crystal	space group	functional	result
LaCd5	P6/mmm	PET-OMat-S (machine-learned potential)	bulk elastic modulus 54 GPa
Pd$_{9}$InSb$_{2}$	No. 164	HSE	V/N 16.0 Å³/atom